Computed values

tetragonal ZnPd3Fe2 [P4/mmm]; HSEsol; magnetic moment: 1.2 μB/atom
YCuOTe [P4/nmm]; HISS; calculated smallest direct gap: 3.043 eV; shear modulus (Hill average): 37.44 GPa; Young's modulus (Hill average): 97.27 GPa; elastic constant C11: 171.8 GPa; elastic constant C12: 42.05 GPa; elastic constant C13: 49.43 GPa
Cd3ZnS4 [P-43m], at 1.5 GPa; r2SCAN; lattice constant a: 5.715 Å; density: 4.723 g/cm³; mean distance to the nearest neighbour: 2.407 Å; shortest distance from Zn to its first shell of neighbours: 2.337 Å; longest distance from Zn to its first shell of neighbours: 2.337 Å; change in volume: -2.161 %
AlB2-type calcium disilicide [P6/mmm], at 5 GPa; r2SCAN; change in volume: -6.586 %
Pt3Cd [Pm-3m], +0.8% biaxial strain in the (001) plane; LDA; lowest optical phonon at the zone centre (negative if imaginary): 115.3 cm⁻¹
monoclinic Sb4Se4TeS [P2/m]; PET-OMAD-S+D3(BJ) (machine-learned potential); volume: 25 Å³/atom
rhombohedral SbAlF6 [R-3], in the unit cell of IrAlF6; r2SCAN; mean distance to the nearest neighbour: 1.834 Å; mean distance from the Sb site to its 6 nearest neighbours: 2.191 Å
hexagonal SnRh [P63/mmc]; BEEF-vdW; lowest optical phonon at the zone centre (negative if imaginary): 132.6 cm⁻¹
rhombohedral ordered Cd0.75Hg0.25S [R3m]; DD-r²SCANH; calculated smallest direct gap: 1.755 eV
tetragonal AlZrC2 [P4/mmm]; r2SCAN; volume: 12 Å³/atom
tetragonal Zn2Hg2CdSe5 [I-4m2], biaxial ε_∥ = +2%, (001) plane; CAM-B3LYP; volume: 27 Å³/atom
CaCo2Si2 [I4/mmm], +3% uniaxial strain along [110], other dimensions held; MACE-MPA-0 (machine-learned potential); lowest optical phonon at the zone centre (negative if imaginary): 163.6 cm⁻¹